Simulation summary

| crystal | system | method | remark | result |
|---|---|---|---|---|
| protolytic ligand substitution of RhCl(CO)2(g) with HN(CH3)2(g) that produces Rh(N(CH3)2)(CO)2(g) and releases HCl(g) | - | CCSD(T)//ωB97X-D3(BJ) | the same calculation in ωB97M-V missed its lab check on transition metals' reaction enthalpies | reaction enthalpy at 298 K 49.8 kJ/mol |
| gas-phase reaction C6H5NH2 + SiF(OSiH3)3 → HF + Si(OSiH3)3(NHC6H5) | second reactant: a molecular model of a fluoride; surface modeled: silica | r2SCAN-D4//ωB97X-D3(BJ) | not checked against measurements | reaction enthalpy at 298 K 78.4 kJ/mol |
| silyl-transfer reaction SiH3Cl + SiH4 → Si2H6 + HCl in the gas phase | - | PBE0-D3(BJ)//ωB97X-D3(BJ) | not checked against measurements | reaction enthalpy at 298 K 77.9 kJ/mol |
| the gas-phase reaction Al(CH3CH(CH3)O)(CH3)2 + Si(OOH)(OSiH3)3 → Al(OOSi(OSiH3)3)(CH3CH(CH3)O)(CH3) + CH4 | second reactant: a molecular model of a hydroperoxide; surface modeled: silica | ωB97M-V//ωB97X-D3(BJ) | not checked against measurements; the new group bends back onto the metal, which a surface may not allow | reaction enthalpy at 298 K -193.1 kJ/mol; Gibbs energy of reaction at 100 °C and 1 bar -151.9 kJ/mol; Gibbs energy of reaction at 200 °C and 1 bar -141.2 kJ/mol; Gibbs energy of reaction at 300 °C and 1 bar -130.6 kJ/mol; Gibbs energy of reaction at 400 °C and 1 bar -120.1 kJ/mol |
| gas-phase reaction WOI → WO + I | - | ωB97M(2)//PBE0-D3(BJ) | not checked against measurements; spin-orbit coupling is treated only roughly; a ground state's spin is unsure | reaction enthalpy at 298 K 306.3 kJ/mol |
| the gas-phase reaction Hf(CH3O)(MeCp)2(CH3) + HOSiH2OSiH2OH → Hf(OSiH2OSiH2OH)(MeCp)2(CH3) + CH3OH | second reactant: a molecular model of a pair of neighbouring silanols; surface modeled: silica | ωB97M-V//ωB97X-D3(BJ) | not checked against measurements | reaction enthalpy at 298 K -40.1 kJ/mol; Gibbs energy of reaction at 100 °C and 1 bar -25.0 kJ/mol; Gibbs energy of reaction at 200 °C and 1 bar -20.6 kJ/mol; Gibbs energy of reaction at 300 °C and 1 bar -16.1 kJ/mol; Gibbs energy of reaction at 400 °C and 1 bar -11.5 kJ/mol |
| gas-phase reaction Mo(PhMe)2 → Mo(cyclo[C(CH2)CHCHCHCHCH])(PhMe) + H | - | PBE0-D3(BJ) | not checked against measurements | reaction enthalpy at 298 K 352.5 kJ/mol; reaction entropy at 298 K and 1 bar 132 J/(mol K) |
| the gas-phase reaction BiF3 + NH3 → BiF2(NH2) + HF | - | r2SCAN-D4//PBE0-D3(BJ) | not checked against measurements | reaction enthalpy at 298 K 63.6 kJ/mol |